Task: estimate the DFT (PBEsol) result for Y4Pd3Ge (Pmm2, no. 25).
Answer: density of states within about 0.4 eV of the Fermi level 0.712 states/eV per atom

Q: What does hybrid DFT (HSE06) give for Ta_{Mo} in Mo2GaC MAX phase (P63/mmc, no. 194) (sublattice concentration 1/16)?
A: The density of states within about 0.4 eV of the Fermi level is 0.439 states/eV per atom.

Q: What does GAM give for Nb2Ir6AlSi3 (I4mm, no. 107)?
A: The density of states within about 0.4 eV of the Fermi level is 0.539 states/eV per atom.

Q: What does DFT (r2SCAN) give for VTc (Pm-3m, no. 221)?
A: The density of states within about 0.4 eV of the Fermi level is 0.503 states/eV per atom.